Simulation summary

When Re at the Σ7 symmetric tilt grain boundary with [0001] tilt axis and (21-30) boundary plane in hcp Ru (Ru-site substitution at the loosest site, GB area per solute 0.61 nm²) is calculated with r2SCAN meta-GGA (remark: this method missed its lab check), the solute segregation energy, referenced to a substitutional site in bulk Ru (negative values favour segregation) is 0.13 eV.